Formula, Symmetry, Case, Method, Volume [Å3/atom]
FePt4Ni4, "I4/mmm, #139", "ε_[100] = -0.8%, uniaxial", EAM (force field), 12